First-principles data

[r2SCAN with HSE06 band edges] Zr3O3N2 in Cm, Nb on Zr's site, site 2a at 0.67 0 0.19: ZPL (h⁺ capture at q = 0) = 3.09 eV, Franck–Condon shift for hole capture at charge 0 = 0.67 eV, average phonon energy ⟨ħω⟩ for hole trapping at a defect of charge 0 = 80 meV, Huang–Rhys factor (lower bound) for hole capture in the 0 charge state = 8.3, classical hole capture barrier (q = 0) = 2.20 eV, PL peak position for radiative hole capture by the 0 charge state = 2.42 eV
[DFT (r2SCAN)] TiNiAu in I4mm, gold-197 Mössbauer spectra: electric quadrupole splitting at the gold nucleus = -2.00 mm/s, principal component of the electric field gradient at the gold site = -18.9 ×10²¹ V/m², Au quadrupolar asymmetry parameter η_Q = 0.00